When Cd₂MgSe₃ (P2₁) ([010] axis strained uniaxially by +0.5%) is calculated with mBJ, the effective mass of electrons is 0.22 mₑ. When BaGeAs₂ (P3m1) (cell parameters taken from PbGeAs₂) is calculated with r2SCAN+D3(BJ), the near-Fermi-level density of states (DOS, window half-width ≈ 0.2 eV) is 0.711 states/eV per atom and the Fermi-surface average of v_F is 2.550 10⁵ m/s.